First-principles data

Q: What does r²SCAN+D3(BJ)-ATM give for a neutral Al vacancy (next to 4 Al, 2 B and 8 Ru) in Ru4Al3B2 (space group P4/mmm) (36-atom cell, from the pure elements)?
A: The defect formation enthalpy ΔHf is 3.24 eV.

Q: What does r²SCAN+SOC give for a neutral indium-site vacancy (VIn) (6-fold site) in Cu2 In3 (space group #164) (30-atom cell, In-rich) (remark: doubtful: it includes the strain energy of another functional's geometry)?
A: The defect formation enthalpy ΔHf is 0.48 eV.

Task: estimate the PET-OMAD-S (machine-learned potential) result for a neutral platinum-site vacancy (VPt) (next to 5 Mg and 3 Zr) in Mg2 Pt3 Zr1 (space group #164) (36-atom cell, from the pure elements).
Answer: defect formation enthalpy ΔHf 1.66 eV

Q: What does GGA-PBEsol give for a neutral aluminum-site vacancy (VAl) (next to 10 Mg) in Al3 Ba1 Mg9 (space group #2) (26-atom cell, from the pure elements) (remark: doubtful)?
A: The defect formation enthalpy ΔHf is 0.77 eV.

Q: What does PET-OMat-S (machine-learned potential) give for a neutral antimony-site vacancy (VSb) in Co4 Sb12 Sn1 (space group #204) (34-atom cell, from the pure elements)?
A: The defect formation enthalpy ΔHf is -0.58 eV.

Task: estimate the HSE result for a neutral tellurium-site vacancy (VTe) (next to 6 Ge) in ordered Sn0.25Ge0.75Se0.25Te0.75 (space group #160) (32-atom cell, from the pure elements) (remark: doubtful: it includes the strain energy of another functional's geometry).
Answer: defect formation enthalpy ΔHf 2.19 eV

Q: What does rVV10 give for a neutral platinum-on-selenium antisite defect (PtSe) (site 2 of 3) in Pt3 S2 Se3 Te1 (space group #156) (36-atom cell, from the pure elements)?
A: The defect formation enthalpy ΔHf is 1.00 eV.

Q: What does GGA-PBEsol give for a neutral cobalt-on-vanadium antisite defect (Co_V) in Co1 Ta2 V3 (space group #166) (24-atom cell, from the pure elements)?
A: The defect formation enthalpy ΔHf is -0.27 eV.

Q: What does GGA-PBEsol give for a neutral manganese-site vacancy (VMn) in Co4 Ga3 Mn1 (space group #166) (32-atom cell, from the pure elements)?
A: The defect formation enthalpy ΔHf is 1.90 eV.

Q: What does PET-OMat-S (machine-learned potential) give for a neutral platinum-on-germanium antisite defect (PtGe) in Ge1 Pt7 (space group #225) (32-atom cell, Ge-rich)?
A: The defect formation enthalpy ΔHf is 1.80 eV.

Task: estimate the r²SCAN result for a neutral tungsten-on-molybdenum antisite defect (WMo) (next to 8 W) in Mo3 Nb2 W4 (space group #164) (36-atom cell, from the pure elements).
Answer: defect formation enthalpy ΔHf -0.07 eV

Task: estimate the LDA result for a neutral gallium-on-indium antisite defect (GaIn) (next to 1 Ga, 2 Se and 1 Te) in a sheet of Ga4 In2 Se1 Te5 (36-atom cell, from the pure elements) (remark: doubtful: it includes the strain energy of another functional's geometry).
Answer: defect formation enthalpy ΔHf -0.07 eV

Task: estimate the MACE-MPA-0 (machine-learned potential) result for a neutral zinc-on-hafnium antisite defect (ZnHf) (next to 3 Hf, 1 Sc and 12 Zn) in Hf3 Sc1 Zn8 (space group #156) (36-atom cell, from the pure elements).
Answer: defect formation enthalpy ΔHf 0.24 eV

Q: What does r²SCAN give for a neutral indium-site vacancy (VIn) (site 2 of 2) in In3 Pt12 Ti1 (space group #123) (32-atom cell, from the pure elements)?
A: The defect formation enthalpy ΔHf is 2.92 eV.

Q: What does GGA-PBEsol give for a neutral Zr vacancy (14-fold site) in Zr4PtCu (space group P4/mmm) (24-atom cell, from the pure elements)?
A: The defect formation enthalpy ΔHf is 3.19 eV.

Task: estimate the HSE result for a neutral mercury self-interstitial (Hg_i) in Cd1 Hg1 Mg1 Te3 (space group #115) (24-atom cell, from the pure elements) (remark: doubtful: it includes the strain energy of another functional's geometry).
Answer: defect formation enthalpy ΔHf 1.77 eV

Task: estimate the SCAN+rVV10 result for a neutral tellurium-on-molybdenum antisite defect (TeMo) in ordered W0.5Mo0.5S1.5Te0.5 (space group #160) (54-atom cell, from the pure elements) (remark: doubtful: it includes the strain energy of another functional's geometry).
Answer: defect formation enthalpy ΔHf 5.25 eV

Q: What does PET-OMat-S (machine-learned potential) give for a neutral Ti vacancy in Hf3NbTi2C6 (space group C2/m) (24-atom cell, from the pure elements)?
A: The defect formation enthalpy ΔHf is 8.27 eV.

Q: What does GGA-PBEsol give for a neutral Mo-on-Te antisite (site 2 of 6) in WMo3S2Te6 (space group Cm) (24-atom cell, from the pure elements) (remark: doubtful: it includes the strain energy of another functional's geometry)?
A: The defect formation enthalpy ΔHf is 3.97 eV.

Task: estimate the LDA result for a neutral lithium-on-sodium antisite defect (LiNa) in F6 In1 Li2 Na1 (space group #146) (40-atom cell, from the pure elements) (remark: doubtful: it includes the strain energy of another functional's geometry).
Answer: defect formation enthalpy ΔHf -0.07 eV

Q: What does PET-OMAD-S (machine-learned potential) give for a neutral Se vacancy (site 1 of 3) in Mo2Se3Te (space group P3m1) (24-atom cell, from the pure elements) (remark: doubtful: it includes the strain energy of another functional's geometry)?
A: The defect formation enthalpy ΔHf is 3.21 eV.

Task: estimate the MACE-MPA-0 (machine-learned potential) result for a neutral Ge vacancy (next to 3 Ge, 2 Si, 2 Ti and 3 V) in Ti3VGe4Si4 (space group C2) (36-atom cell, from the pure elements).
Answer: defect formation enthalpy ΔHf 1.29 eV

Q: What does HSE give for a neutral zinc-site vacancy (VZn) in La5 Pb3 Zn1 (space group #193) (36-atom cell, from the pure elements) (remark: doubtful: it includes the strain energy of another functional's geometry)?
A: The defect formation enthalpy ΔHf is 0.25 eV.

Q: What does PET-MAD-S 1.6 (machine-learned potential) give for a neutral Sc-on-Zn antisite (site 1 of 2) in Sc4Zn3Al (space group R-3m) (32-atom cell, from the pure elements)?
A: The defect formation enthalpy ΔHf is 1.70 eV.

Q: What does HSE give for a neutral lanthanum self-interstitial (La_i) in Ba1 Ir4 La8 (space group #2) (26-atom cell, from the pure elements) (remark: doubtful: it includes the strain energy of another functional's geometry)?
A: The defect formation enthalpy ΔHf is 1.02 eV.

Task: estimate the HSE result for a neutral Mn vacancy (site 1 of 4) in NbMn8Ru3 (space group P3m1) (36-atom cell, from the pure elements) (remark: doubtful: it includes the strain energy of another functional's geometry).
Answer: defect formation enthalpy ΔHf 0.22 eV

Q: What does HSE give for neutral hydrogen in an interstitial position (H_i) in N1 Nb1 Ta1 (space group #164) (24-atom cell, from the pure elements) (remark: doubtful: it includes the strain energy of another functional's geometry)?
A: The defect formation enthalpy ΔHf is 0.23 eV.

Task: estimate the GGA-PBEsol result for a neutral gallium-on-aluminum antisite defect (GaAl) in Al4 Ga2 La1 Pd1 (space group #123) (32-atom cell, from the pure elements) (remark: doubtful).
Answer: defect formation enthalpy ΔHf 0.14 eV

Task: estimate the GGA-PBEsol result for a neutral magnesium-site vacancy (VMg) (next to 2 Cu and 10 Mg) in Cu1 Mg14 Nb1 (space group #187) (48-atom cell, from the pure elements).
Answer: defect formation enthalpy ΔHf 0.73 eV

Q: What does r²SCAN give for a neutral zinc-on-tin antisite defect (ZnSn) in Se4 Sn1 Zn2 (space group #111) (28-atom cell, from the pure elements)?
A: The defect formation enthalpy ΔHf is 1.48 eV.

Task: estimate the PET-MAD-S 1.6 (machine-learned potential) result for a neutral zinc-site vacancy (VZn) (site 2 of 6) in Be1 S4 Te3 Zn6 (space group #8) (28-atom cell, from the pure elements).
Answer: defect formation enthalpy ΔHf 2.40 eV

Task: estimate the r²SCAN result for a neutral selenium-site vacancy (v_Se) (6-fold site) in Ag3 Mn3 Se8 V1 (space group #166) (30-atom cell, from the pure elements).
Answer: defect formation enthalpy ΔHf 1.42 eV